Computed values

Within PET-OMat-S (machine-learned potential), orthorhombic ordered Hf$_{1.5}$Ti$_{0.5}$Cu [Amm2] is found to have a lowest optical phonon at the zone centre (negative if imaginary) of 77.30 cm⁻¹.
Cd5ZnSe4Te2 [P3m1] was studied in PET-OMat-S+D3(BJ) (machine-learned potential), where its lowest optical phonon at the zone centre (negative if imaginary) equals 18.69 cm⁻¹.